First-principles data

DFT-PBE gives orthorhombic hafnium cobalt nickel silicide Hf$_{2}$CoNi$_{3}$Si$_{4}$ (No. 21) (under biaxial strain of -2.25% in the (100) plane) a magnetic moment per atom of 0.07 μ_B/atom.

HSE06@PBE gives wurtzite ZnO (ε$_{biax}$ = +3% in the (11$\bar{2}$0) plane, all other strains zero) a calculated lowest direct bandgap of 2.225 eV. In experiments on unstrained ZnO (P63mc), the band gap is 3.2 eV (bulk).

PBEsol0 predicts that CuBiF4 (R-3m) has a calculated band gap of 3.43 eV.

PBE+D3(BJ) predicts that Al3B5N8 (Imm2) has a calculated band gap of 1.65 eV.

HSE03 predicts that a sheet of barium bismuth telluride BaBi$_{2}$Te$_{4}$ has an E$_{vac}$ − E$_{VBM}$ of 6.00 eV.

DFT-PBE predicts that WMoO4 (Cmmm) (+1.5% uniaxial strain along [010]) (remark: without LO-TO splitting) has a highest Γ-point phonon frequency of 697 cm-1.

DFT-r2SCAN gives a sheet of GeSn$_{2}$S$_{3}$Se$_{3}$ an average nearest-neighbor distance of 2.523 angstrom, a thickness between the outermost atoms of 2.976 angstrom, a cell length a of 6.367 angstrom and a mean distance d$_{avg}$ of the 3 nearest atoms from the Ge site of 2.466 angstrom.

DFT-r2SCAN predicts that hexagonal HfSiC$_{2}$ (No. 186) (under biaxial strain of -1.6% in the (0001) plane) has a calculated lowest direct bandgap of 1.041 eV.

PET-OMAD-S (machine-learned potential) gives orthorhombic In$_{6}$P$_{5}$As (No. 21) (under biaxial strain of +2% in the (001) plane) an elastic strain energy of 5.180 meV per atom and an average in-plane normal stress (+ tensile, − compressive) of 1.581 GPa.

DFT-PBEsol gives Al2TiO5 (Cmc21) a calculated lowest direct bandgap of 3.368 eV.

DFT-PBEsol predicts that monoclinic ordered Si$_{0.5}$Sn$_{0.5}$ (No. 8) (under biaxial strain of +1% in the (001) plane) has a d$_{max}$ from Si to its first coordination shell of 3.333 angstrom and a strain perpendicular to the (001) plane of -1.440 %.

DFT-r2SCAN predicts that La2ScAlS6 (P4/mmm) has a cell volume per atom of 21.7 Å^3/atom.

PBE+D3(BJ) predicts that hexagonal ReMoS$_{2}$Se$_{2}$ (No. 187) has an average DOS within approximately ±0.2 eV of the Fermi level of 0.454 states/eV per atom, a spin polarization P close to the Fermi level of 14.29 % and a highest spin moment of any atom of 0.389 Bohr magnetons.

DFT-PBE predicts that Zr3Fe4Sb2 (P-62m) (+3% uniaxial strain along [11-20]) has an elastic strain energy of 6.560 meV per atom and a uniaxial normal stress (compression negative) of 3.884 GPa.

GFN1-xTB (tight binding) gives rhombohedral gallium aluminum phosphide Ga$_{5}$AlP$_{6}$ (No. 146) a cell volume per atom of 22.3 Å^3/atom.

PET-OMAD-S+D3(BJ) (machine-learned potential) gives monoclinic ordered Sc$_{0.75}$In$_{0.25}$N (No. 12) (under biaxial strain of -0.5% in the (001) plane) a cell volume per atom of 11.1 Å^3/atom.